Computed values

r2SCAN gives SrCaZnAl (space group Amm2) a volume of 30.0 A^3/atom.
r2SCAN+rVV10 gives TlIn2Br3 (space group P21/m) a volume of 31.8 A^3/atom.
r2SCAN predicts that CsNa3Hg (space group P21/m) has a volume of 43.0 A^3/atom.
r2SCAN predicts that FeNi4Rh (space group P6/mmm) has a volume of 11.5 A^3/atom.
r2SCAN+rVV10 gives C18H14O (space group P-1) a volume of 9.3 A^3/atom.
r2SCAN predicts that CaPd5Bi2 (space group I4/mmm) has a volume of 19.2 A^3/atom.
r2SCAN+rVV10 gives Ba2HgThS5 (space group Cmc21) a volume of 27.3 A^3/atom.
r2SCAN predicts that La2NiCuGe2 (space group P-6m2) has a volume of 21.7 A^3/atom.
r2SCAN gives Au6InGa (space group P4/mmm) a volume of 17.8 A^3/atom.
r2SCAN gives NdCuAl (space group P-62m) a volume of 20.4 A^3/atom.
r2SCAN predicts that Ra(OH)Cl (space group Pnma) has a volume of 19.6 A^3/atom.
r2SCAN predicts that Ca3GaSn12 (space group P4/mmm) has a volume of 26.4 A^3/atom.